DFT results

According to r²SCAN, the yttrium indium oxide YIn<sub>5</sub>O<sub>2</sub> (space group P-3m1) has an average volume per atom of 22.6 Å³/atom. According to r2SCAN+D4, tellurium disulfide (TeS<sub>2</sub>) (space group R-3m) has a K<sub>0</sub> of 30 GPa. At the AMSET without the carriers' screening of phonons (r2SCAN's bands fitted to HSE06's, with spin-orbit coupling) level, AgCuO2 (space group I41/a) (temperature: 600, bands: hse06, carriers: holes, doping: 19) shows a POP share of the total hole scattering rate at 600 K (pure crystal) of 72 %, an inverse hole lifetime due to polar phonons in the impurity-free crystal at 600 K of 53.7 per ps and a p-type Seebeck coefficient S (10¹⁹ cm⁻³, 600 K, AMSET) of 591 uV/K. At the HSE06 level, CrSiS<sub>3</sub> (space group C2/m) shows a calculated E<sub>gap</sub> of 2.31 eV.